First-principles data

| Formula | Space group | Case | Functional | Remark | Result |
|---|---|---|---|---|---|
| wurtzite aluminum nitride | #186 | Hf(Al), charge 0, spin 1/2, about Cs symmetry, nucleus: Hf with 5 N at 2.02 to 2.94 Å, part of the defect and with the most spin | HSE06 | hardly checked against measurements for such a metal; the orbital term is left out, and may be large; the isotropic part lacks core polarization | principal ¹⁷⁷Hf hyperfine value (smallest in size) 89.0 MHz; principal ¹⁷⁷Hf hyperfine value (middle in size) 92.5 MHz; principal ¹⁷⁷Hf hyperfine value (largest in size) 166 MHz |
| β-Ga2O3 | C2/m | Al on Ga's site next to Ti on Ga's site, charge 0, spin 1/2, on the Ga site with 6 O at a mean 2.00 Å and the Ga site with 6 O at a mean 2.00 Å, about C1 symmetry, nucleus: Ga with 4 O at 1.83 to 1.87 Å, 3.29 Å from the atom with the most spin | r2SCAN on HSE06 geometries | the sign means little, as η is near 1 | quadrupole coupling eQVzz/h of ⁶⁹Ga 15.1 MHz |
| α-AlF3(01-12) with one extra AlF3 formula unit | - | reaction Al* + 3 F* + DME(g) → AlF3(DME)(g) (DME = 1,2-dimethoxyethane) at the added Al atom (originally bonded to 5 F), cell area 1.92 nm² | ωB97M-V//r2SCAN+rVV10 | not checked against measurements | overall reaction energy per atom removed 1.61 eV |
| reactant complex of the gas-phase insertion Ti(CH3)2Cp2 + SiH2 → Ti(SiH2CH3)(CH3)Cp2 | - | spin multiplicity 1 | ωB97M-V//ωB97X-D3(BJ) | not checked against measurements | enthalpy at 298 K relative to the separated reactants -49.9 kJ/mol |
| amorphous In-Zn oxide (In:Zn = 1:1) | - | In atom (with a share of the trapped electrons; neighbours O at 2.12, 2.13, 2.14 and 2.24 Å; nearest metal Zn at 2.66 Å; 3.12 Å from the defect) at interstitial H (charge -1; as a hydroxyl; nearest metals In at 2.5 Å, In at 2.7 Å, In at 2.8 Å, In at 2.8 Å and In at 3.1 Å) | LAK on r2SCAN geometries | such values missed their lab check, which had only other elements; a learned potential made the glass; it may ionize in a larger cell; metals trap two of the electrons, and in HSE06 such forms are almost never as stable as charge +1 | quadrupole coupling C_Q of ¹¹⁵In -134 MHz; field-gradient asymmetry η 0.67 |
| rearranged form of amorphous InGaZnO4 with OH, then modified (added HCl: 5.2 per nm²) | - | recoil ejection of H2O from the surface, kick along the outward normal to the group H2O as a whole, which has no covalent bonds to the surface and whose O lies 1.08 Å below the highest atom, 1.16 nm² cell at 0 K, one trajectory after a recoil of 1.122 eV | r2SCAN molecular dynamics | may be off, as the trajectory didn't conserve energy well; a learned potential made the glass | largest displacement in the slab (as the H2O comes clear) 1.36 Å |
| silicon nitride wet-etch step in which H2O cleaves the Si-N bond of the model cluster Si(NH2)2(OH)-NHSiH3 in aqueous solution | - | associative route in pure H₂O, 2 explicit waters in addition to the reactants | r2SCAN-D4/SMD//B3LYP-D4 | this method missed its lab check; ωB97M-V's Si-N barriers are far below those from measured etch rates | Gibbs energy barrier at 25 °C (largest rise from the reactants or any minimum reached first) 44.2 kJ/mol; log10 of the Eyring rate per bond in s⁻¹ (25 °C, in pure water) 5.1 |
| otherwise hydrogen-terminated Si(110) surface | - | band of the bend of SiH bonded to three Si (2 modes per cell) beside the reacting site before the step SbH3(g) → SbH2* + H* (at two bonded surface atoms (bare Si and bare Si)), simulation cell of 1.3 nm² | GGA-PBEsol | - | harmonic wavenumber (intensity-weighted mean) 586 cm-1 |
| monoclinic hafnium dioxide | #14 | Ca(Hf)–Sn(Hf) pair, charge -2, atom: Ca with 7 O at 2.21 to 2.43 Å, part of the defect | r²SCAN | - | Bader charge of Ca (ground state) 1.57 e |
| pristine TiN(100) surface | - | reaction ZnEt* → Zn* + Et* (further dissociation; following ZnEt2 → ZnEt* + Et*; the grafted Zn is bonded to one N of the surface), surface supercell of 1.16 nm² | rev-vdW-DF2//r2SCAN+rVV10 | not checked against measurements; its electronic state is in doubt; the initial surface has a lower form | reaction energy -0.22 eV |
| V_O–N complex near the m-HfO2(001)/a-SiO2 interface | - | a-SiO2 side of interface 1, d = 0.6 Å | r²SCAN | one site in one model; shallow levels aren't counted; the defect moves or rebonds away from this site; includes a wider rearrangement of the stack; a more oxidized form may be more stable; its depth differs with its charge | stable charge with the Fermi level at the VBM of monoclinic HfO2 3 e; stable charge with the Fermi level at the CBM of monoclinic HfO2 -1 e |
| Mo | Im-3m | Pd on Mo's site at the 1/2⟨111⟩ 71° mixed dislocation, Burgers vector 1/2⟨111⟩, line along ⟨111⟩, glide plane (110), one defect per 8.1 Å of line | GGA-PBEsol | the same calculation in r2SCAN missed its lab check in other metals | binding energy to the dislocation (positive if they attract) 0.82 eV |